First-principles data

| Crystal | System | Method | Remark | Result |
|---|---|---|---|---|
| H interstitial in amorphous InGaZnO4 | structure 3, 168 atoms per cell, EF = EC, μ = ½E(H2) | HSE06 (relaxed in HSE06) | a learned potential made the glass; not checked against measurements | formation energy at the most stable site (charge +1) -1.33 eV; formation energy at the most stable site (charge -1, counting only the hydride at -1) 0.46 eV |
| H interstitial in amorphous In-Ga-Zn-O (In:Ga:Zn = 10:1:1) | mean across samples, EF at CBM, reservoir ½H2 | HSE06 (relaxed in HSE06) | a learned potential made the glass; not checked against measurements | formation energy at the most stable site (charge +1) -1.68 eV; formation energy at the most stable site (charge -1, counting only the hydride at -1) 0.75 eV |
| an O vacancy in amorphous In-Ga-Zn oxide (In:Ga:Zn = 2:1:1) | 171-atom sample no. 1, Fermi level at the conduction band minimum, against ½O2 | r²SCAN | a learned potential made the glass; not checked against measurements; corrected for the glass's own relaxation | formation energy at the most stable site (charge +2) 1.75 eV |
| H interstitial in an amorphous In-Ga mixed oxide (In:Ga = 1:5 by moles of metal) | structure 4, 180 atoms per cell, EF = EC, μ = ½E(H2) | DD-PBE0 | a learned potential made the glass; not checked against measurements | formation energy at the most stable site (charge +1) -0.08 eV; formation energy at the most stable site (charge -1, counting only the hydride at -1) -0.53 eV |
| H interstitial in an amorphous Ga-Zn mixed oxide (Ga:Zn = 1:5 by moles of metal) | mean across samples, EF at CBM, reservoir ½H2 | HSE06 (relaxed in HSE06) | a learned potential made the glass; not checked against measurements | formation energy at the most stable site (charge +1) -0.82 eV; formation energy at the most stable site (charge -1, counting only the hydride at -1) 0.26 eV |
| H interstitial in amorphous In-Ga-Zn-O (In:Ga:Zn = 4:1:1) | structure 2, 174 atoms per cell, EF = EC, μ = ½E(H2) | r²SCAN | a learned potential made the glass; not checked against measurements; includes a lasting rearrangement of the glass | formation energy at the most stable site (charge -1, as a hydroxyl beside two trapped electrons) 0.48 eV |
| an O vacancy in amorphous Ga-Zn oxide (Ga:Zn = 2:1) | 168-atom sample no. 4, Fermi level at the conduction band minimum, against ½O2 | DD-PBE0 | a learned potential made the glass; not checked against measurements | formation energy at the most stable site (charge +2) 4.77 eV; formation energy at the most stable site (charge 0) 3.00 eV |
| H interstitial in an amorphous In-Ga mixed oxide (In:Ga = 2:1 by moles of metal) | structure 4, 180 atoms per cell, EF = EC, μ = ½E(H2) | HSE06 (relaxed in HSE06) | a learned potential made the glass; not checked against measurements | formation energy at the most stable site (charge +1) -1.11 eV; formation energy at the most stable site (charge -1, counting only the hydride at -1) 0.55 eV |